Computed values

In experiments on MnCo2Si (Fm-3m), the ordered moment is 3.57 μB (Heusler, for Mn). We ran r2SCAN meta-GGA on L21 MnCo$_{2}$Si and found that its elastic constant C12 is 176.9 GPa, its elastic constant C44 is 165.4 GPa, its largest spin moment on one atom is 3.168 μB, its Poisson's ratio (Hill average) is 0.269, its longitudinal speed of sound in a polycrystal is 7.289 km/s and its transverse speed of sound in a polycrystal is 4.095 km/s.
We ran DFT-LDA on F4 In2 Pb1 in I4/mmm, No. 139 and found that its elastic constant C12 is 39.64 GPa, its elastic constant C13 is 26.49 GPa, its elastic constant C33 is 45.98 GPa, its elastic constant C44 is 20.70 GPa and its Poisson's ratio (Hill average) is 0.303.
When Rh1 Te1 V1 in F$\bar{4}$3m, No. 216 is calculated with SOGGA, the elastic constant C12 is 127.4 GPa, the elastic constant C44 is 31.67 GPa, the largest spin moment on one atom is 1.894 μB, the Poisson's ratio (Hill average) is 0.411, the longitudinal speed of sound in a polycrystal is 4.573 km/s and the transverse speed of sound in a polycrystal is 1.781 km/s.
We ran r2SCAN meta-GGA on Heusler MnRh$_{2}$Si and found that its elastic constant C12 is 199.1 GPa, its elastic constant C44 is 104.0 GPa, its largest spin moment on one atom is 3.865 μB, its Poisson's ratio (Hill average) is 0.355, its longitudinal speed of sound in a polycrystal is 5.984 km/s and its transverse speed of sound in a polycrystal is 2.837 km/s.
We ran r2SCAN meta-GGA on Co3 Fe1 in I4/mmm, No. 139 and found that its elastic constant C12 is 181.4 GPa, its elastic constant C13 is 190.4 GPa, its elastic constant C33 is 232.9 GPa, its elastic constant C44 is 133.4 GPa, its largest spin moment on one atom is 2.874 μB and its Poisson's ratio (Hill average) is 0.355.
When Co1 Ir1 in Pm$\bar{3}$m, No. 221 is calculated with r2SCAN meta-GGA (remark: not the ground state), the elastic constant C12 is 229.1 GPa, the elastic constant C44 is 171.8 GPa, the largest spin moment on one atom is 2.314 μB, the Poisson's ratio (Hill average) is 0.332, the longitudinal speed of sound in a polycrystal is 4.930 km/s and the transverse speed of sound in a polycrystal is 2.473 km/s.
When Al2 Mn1 in P4/mmm, No. 123 is calculated with optPBE-vdW, the elastic constant C12 is 3.03 GPa, the elastic constant C13 is 40.95 GPa, the elastic constant C33 is 287.1 GPa, the elastic constant C44 is 68.35 GPa, the largest spin moment on one atom is 1.487 μB and the Poisson's ratio (Hill average) is 0.209.
We ran r2SCAN meta-GGA on Ni1 Re1 Sn1 in F$\bar{4}$3m, No. 216 and found that its elastic constant C12 is 121.7 GPa, its elastic constant C44 is 59.31 GPa, its largest spin moment on one atom is 2.262 μB, its Poisson's ratio (Hill average) is 0.336, its longitudinal speed of sound in a polycrystal is 4.531 km/s and its transverse speed of sound in a polycrystal is 2.252 km/s.
We ran r2SCAN meta-GGA on Cd1 Fe2 Ti1 in P4/mmm, No. 123 (remark: doubtful) and found that its elastic constant C12 is 93.22 GPa, its elastic constant C13 is 76.16 GPa, its elastic constant C33 is 147.9 GPa, its elastic constant C44 is 64.61 GPa, its largest spin moment on one atom is 2.723 μB and its Poisson's ratio (Hill average) is 0.287.
We ran DFT (PBEsol) on Co2 Mn1 Zn1 in Fm$\bar{3}$m, No. 225 and found that its elastic constant C12 is 202.2 GPa, its elastic constant C44 is 162.7 GPa, its largest spin moment on one atom is 2.341 μB and its Poisson's ratio (Hill average) is 0.348.
When Cd1 Ni3 in I4/mmm, No. 139 is calculated with DFT (PBEsol), the elastic constant C12 is 160.1 GPa, the elastic constant C13 is 153.9 GPa, the elastic constant C33 is 218.9 GPa, the elastic constant C44 is 79.61 GPa, the largest spin moment on one atom is 0.368 μB and the Poisson's ratio (Hill average) is 0.365.
When Ni3 Ru1 in Pm$\bar{3}$m, No. 221 (lattice fixed to that of RuPd$_{3}$) is calculated with WC, the elastic constant C12 is 39.46 GPa, the elastic constant C44 is 51.95 GPa, the largest spin moment on one atom is 1.877 μB, the Poisson's ratio (Hill average) is 0.217, the longitudinal speed of sound in a polycrystal is 3.728 km/s and the transverse speed of sound in a polycrystal is 2.241 km/s.
We ran DFT (PBEsol) on Ga1 Mn2 Ti1 in Fm$\bar{3}$m, No. 225 (lattice fixed to that of TiRu$_{2}$Ga) (remark: doubtful) and found that its elastic constant C12 is 81.08 GPa, its elastic constant C44 is 81.40 GPa, its largest spin moment on one atom is 1.908 μB, its Poisson's ratio (Hill average) is 0.256, its longitudinal speed of sound in a polycrystal is 5.402 km/s and its transverse speed of sound in a polycrystal is 3.093 km/s.
We ran DFT (PBEsol) on Rh2CoBi in I4/mmm and found that its elastic constant C12 is 145.7 GPa, its elastic constant C13 is 159.4 GPa, its elastic constant C33 is 275.7 GPa, its elastic constant C44 is 76.18 GPa, its largest spin moment on one atom is 1.641 μB and its magnetocrystalline anisotropy (positive for an easy axis) is 0.170 meV/atom.
When Fe2 Ni1 Sn1 in P4/mmm, No. 123 is calculated with DFT (PBEsol), the elastic constant C12 is 201.5 GPa, the elastic constant C13 is 113.0 GPa, the elastic constant C33 is 237.2 GPa, the elastic constant C44 is 79.67 GPa, the largest spin moment on one atom is 2.353 μB and the Poisson's ratio (Hill average) is 0.365.
We ran r2SCAN meta-GGA on FeCoIn in I4mm and found that its elastic constant C12 is 113.9 GPa, its elastic constant C13 is 96.65 GPa, its elastic constant C33 is 160.4 GPa, its elastic constant C44 is 80.92 GPa, its largest spin moment on one atom is 2.956 μB and its orbital moment of the most magnetic element is 0.077 μB.